DFT results

Crystal & Symmetry & Functional & Remark & Result \\
\hline
intermetallic Co$_{2}$NiAl$_{3}$ & P3m1, No. 156 & EAM (force field) & - & elastic modulus C$_{44}$ 100.6 GPa; Poisson's ratio (Voigt–Reuss–Hill average) 0.307; speed of sound (longitudinal, polycrystalline) 6.726 km s⁻¹; isotropic aggregate V$_{S}$ 3.547 km s⁻¹; Debye temperature Θ$_{D}$ from the average sound velocity 510.8 K \\
hafnium titanium niobium nitride Hf$_{5}$TiNbN$_{7}$ & R3m, No. 160 & PET-MAD-S 1.6 (machine-learned potential) & - & elastic modulus C$_{44}$ 176.8 GPa; Poisson's ratio (Voigt–Reuss–Hill average) 0.269 \\
intermetallic Zr$_{3}$IrNi$_{2}$Zn$_{3}$ & P$\bar{6}$2m, No. 189 & SevenNet-l3i5 (machine-learned potential) & - & elastic modulus C$_{44}$ 50.31 GPa; Poisson's ratio (Voigt–Reuss–Hill average) 0.438; speed of sound (longitudinal, polycrystalline) 4.171 km s⁻¹; isotropic aggregate V$_{S}$ 1.391 km s⁻¹; Debye temperature Θ$_{D}$ from the average sound velocity 185.1 K \\
Ti4Mo3 & R-3m & EAM (force field) & - & elastic modulus C$_{44}$ 54.95 GPa; Poisson's ratio (Voigt–Reuss–Hill average) 0.308; speed of sound (longitudinal, polycrystalline) 5.913 km s⁻¹; isotropic aggregate V$_{S}$ 3.112 km s⁻¹; Debye temperature Θ$_{D}$ from the average sound velocity 404.4 K \\
Cd$_{4}$ZnSeTe$_{4}$ & I$\bar{4}$m2, No. 119 & PET-MAD-S 1.6+D3(BJ) (machine-learned potential) & - & elastic modulus C$_{44}$ 20.69 GPa; Poisson's ratio (Voigt–Reuss–Hill average) 0.344; speed of sound (longitudinal, polycrystalline) 3.321 km s⁻¹; isotropic aggregate V$_{S}$ 1.620 km s⁻¹; Debye temperature Θ$_{D}$ from the average sound velocity 170.8 K \\
titanium tantalum carbide TiTaC & P3m1, No. 156 & PET-OMat-S (machine-learned potential) & doubtful: the cell is unstable against strain in DFT & elastic modulus C$_{44}$ 53.43 GPa; Poisson's ratio (Voigt–Reuss–Hill average) 0.302; speed of sound (longitudinal, polycrystalline) 5.461 km s⁻¹; isotropic aggregate V$_{S}$ 2.909 km s⁻¹; Debye temperature Θ$_{D}$ from the average sound velocity 405.9 K \\
BaPdGeSi2 & I4mm & MACE-MPA-0 (machine-learned potential) & - & elastic modulus C$_{44}$ 44.99 GPa; Poisson's ratio (Voigt–Reuss–Hill average) 0.290; speed of sound (longitudinal, polycrystalline) 4.682 km s⁻¹; isotropic aggregate V$_{S}$ 2.547 km s⁻¹; Debye temperature Θ$_{D}$ from the average sound velocity 306.5 K \\
Sc2Ni3Si & P63/mmc & PET-OMat-S (machine-learned potential) & - & elastic modulus C$_{44}$ 56.64 GPa; Poisson's ratio (Voigt–Reuss–Hill average) 0.264; speed of sound (longitudinal, polycrystalline) 6.448 km s⁻¹; isotropic aggregate V$_{S}$ 3.649 km s⁻¹; Debye temperature Θ$_{D}$ from the average sound velocity 503.5 K \\
intermetallic TiPd$_{2}$In & Fm$\bar{3}$m, No. 225 & PBEsol & - & elastic modulus C$_{44}$ 70.37 GPa; Poisson's ratio (Voigt–Reuss–Hill average) 0.411 \\
intermetallic Y$_{2}$Pd$_{6}$In & P$\bar{3}$m1, No. 164 & MACE-MPA-0 (machine-learned potential) & - & elastic modulus C$_{44}$ 9.48 GPa; Poisson's ratio (Voigt–Reuss–Hill average) 0.411 \\
ordered Cd$_{0.2}$Hg$_{0.8}$Te & I$\bar{4}$, No. 82 & PET-MAD-S 1.6 (machine-learned potential) & - & elastic modulus C$_{44}$ 15.61 GPa; Poisson's ratio (Voigt–Reuss–Hill average) 0.389 \\
intermetallic Au$_{2}$Cu$_{3}$In & P$\bar{6}$2m, No. 189 & PET-OMat-S (machine-learned potential) & - & elastic modulus C$_{44}$ 35.93 GPa; Poisson's ratio (Voigt–Reuss–Hill average) 0.396; speed of sound (longitudinal, polycrystalline) 3.595 km s⁻¹; isotropic aggregate V$_{S}$ 1.495 km s⁻¹; Debye temperature Θ$_{D}$ from the average sound velocity 200.6 K \\
intermetallic RuCoNi$_{2}$ & P$\bar{6}$m2, No. 187 & MACE-MPA-0 (machine-learned potential) & - & elastic modulus C$_{44}$ 95.25 GPa; Poisson's ratio (Voigt–Reuss–Hill average) 0.288 \\
intermetallic LaRh$_{6}$Sn$_{4}$ & P$\bar{6}$m2, No. 187 & PET-OMAD-S (machine-learned potential) & - & elastic modulus C$_{44}$ 64.05 GPa; Poisson's ratio (Voigt–Reuss–Hill average) 0.365 \\
intermetallic ZrTiAg & I4mm, No. 107 & EAM (force field) & - & elastic modulus C$_{44}$ 54.70 GPa; Poisson's ratio (Voigt–Reuss–Hill average) 0.374; speed of sound (longitudinal, polycrystalline) 4.479 km s⁻¹; isotropic aggregate V$_{S}$ 2.009 km s⁻¹; Debye temperature Θ$_{D}$ from the average sound velocity 250.3 K \\
Rb5CuBi2 & R-3m & r²SCAN & - & elastic modulus C$_{44}$ 1.65 GPa; Poisson's ratio (Voigt–Reuss–Hill average) 0.353; speed of sound (longitudinal, polycrystalline) 2.110 km s⁻¹; isotropic aggregate V$_{S}$ 1.004 km s⁻¹; Debye temperature Θ$_{D}$ from the average sound velocity 96.74 K \\
Ga4NP2Sb & P3m1 & MACE-MPA-0 (machine-learned potential) & - & elastic modulus C$_{44}$ 25.34 GPa; Poisson's ratio (Voigt–Reuss–Hill average) 0.335; estimated Vickers hardness (empirical correlation) 3.366 GPa; speed of sound (longitudinal, polycrystalline) 4.303 km s⁻¹; isotropic aggregate V$_{S}$ 2.143 km s⁻¹; Debye temperature Θ$_{D}$ from the average sound velocity 262.1 K \\
Hf2CrIn & P4/mmm & PET-OMat-S (machine-learned potential) & - & elastic modulus C$_{44}$ 46.54 GPa; Poisson's ratio (Voigt–Reuss–Hill average) 0.350; speed of sound (longitudinal, polycrystalline) 3.697 km s⁻¹; isotropic aggregate V$_{S}$ 1.777 km s⁻¹; Debye temperature Θ$_{D}$ from the average sound velocity 221.7 K \\
TaNb2Si2 & P4/mbm & PET-OMAD-S (machine-learned potential) & - & elastic modulus C$_{44}$ 110.9 GPa; highest phonon frequency at q = 0 for the cell used in the calculation 454.1 cm^-1; Nb$_{3}$Si$_{2}$–Ta$_{3}$Si$_{2}$ mixing energy (P4/mbm endmembers as reference) -15.98 meV atom⁻¹; Poisson's ratio (Voigt–Reuss–Hill average) 0.268; speed of sound (longitudinal, polycrystalline) 5.922 km s⁻¹; isotropic aggregate V$_{S}$ 3.332 km s⁻¹ \\
intermetallic Ta$_{4}$Cu$_{3}$ & P6/mmm, No. 191 & PET-OMAD-S (machine-learned potential) & - & elastic modulus C$_{44}$ 69.32 GPa; Poisson's ratio (Voigt–Reuss–Hill average) 0.308; speed of sound (longitudinal, polycrystalline) 4.476 km s⁻¹; isotropic aggregate V$_{S}$ 2.356 km s⁻¹; Debye temperature Θ$_{D}$ from the average sound velocity 318.8 K \\
Hf2W2C3Si & P63/mmc & MACE-MPA-0 (machine-learned potential) & - & elastic modulus C$_{44}$ 150.7 GPa; Poisson's ratio (Voigt–Reuss–Hill average) 0.297 \\
palladium telluride Pd$_{4}$Te & P$\bar{4}$2$_{1}$c, No. 114 & MACE-MPA-0 (machine-learned potential) & - & elastic modulus C$_{44}$ 29.03 GPa; Poisson's ratio (Voigt–Reuss–Hill average) 0.402; speed of sound (longitudinal, polycrystalline) 3.941 km s⁻¹; isotropic aggregate V$_{S}$ 1.593 km s⁻¹; Debye temperature Θ$_{D}$ from the average sound velocity 206.9 K \\
Ga$_{2}$SiS & I$\bar{4}$2d, No. 122 & r²SCAN & - & elastic modulus C$_{44}$ 50.46 GPa; Poisson's ratio (Voigt–Reuss–Hill average) 0.253; speed of sound (longitudinal, polycrystalline) 5.620 km s⁻¹; isotropic aggregate V$_{S}$ 3.233 km s⁻¹; Debye temperature Θ$_{D}$ from the average sound velocity 384.5 K \\
yttrium iron oxide YFe$_{2}$O$_{6}$ & P$\bar{3}$1m, No. 162 & SevenNet-l3i5 (machine-learned potential) & - & elastic modulus C$_{44}$ 55.19 GPa; highest phonon frequency at q = 0 for the cell used in the calculation 535.2 cm^-1; Poisson's ratio (Voigt–Reuss–Hill average) 0.193; speed of sound (longitudinal, polycrystalline) 5.290 km s⁻¹; isotropic aggregate V$_{S}$ 3.265 km s⁻¹; Debye temperature Θ$_{D}$ from the average sound velocity 473.6 K \\